According to r2SCAN+rVV10, Ba3ScRuAsO4 [P4/nmm] (element: H) has a calculated energy gap Eg of the hydrogen-filled host of 0.00 eV.